First-principles data

At the DFT (r2SCAN) level, the (10-10) surface of Hf2AlN MAX phase (P63/mmc) (13.7 Å film) shows a surface energy of 2.56 J/m^2.

According to DFT (r2SCAN), Fe2Co2Ni (I4mm) has a magnetic moment of 1.99 Bohr magnetons per atom.

At the hybrid DFT (HSE06) level, a (110)-oriented surface of KTlSe3 (potassium thallium selenide) (Cmc2_1) (18.0 Å film) shows a surface energy of 0.13 J/m^2.

According to vdW-DF3-opt2, W at the Cu position in orthorhombic SrCuO2 (25% W) has a mean density of states in a window of roughly ±0.4 eV centred on E_F of 0.202 states/eV per atom.